Simulation summary

compound  space group  theory  abs. cross section per particle volume (small sphere in water, 400–700 nm) [μm²/μm³]  abs. cross section per particle volume (small sphere in water, 700–1350 nm) [μm²/μm³]
In$_3$Zn  P4/mmm  r²SCAN  2.7  0.75
Ga$_9$Zn$_2$Sr$_3$  Immm  r²SCAN  12  4.7